Calculated properties

## monoclinic LiSi2As3 (space group Cc)
the study of doping limits (r2SCAN, against HSE06's band edges) results
n-type doping limit (E_CBM − EF): -0.09 eV
lowest Fermi level attainable by p-type doping, referenced to the VBM: -0.03 eV

## Zn in Al24Ga12N36
HSE06 momentum matrix elements and transition energies results
rate coefficient for radiative electron capture: 1.89 10⁻¹³ cm³/s

## tetragonal RbLaMo2O8 (rubidium lanthanum molybdenum oxide) (space group I-4)
r2SCAN results
E_form: -2.62 eV atom⁻¹

## tetragonal intermetallic HfIr2Pt (space group P4/mmm)
r2SCAN results
E_form: -0.96 eV atom⁻¹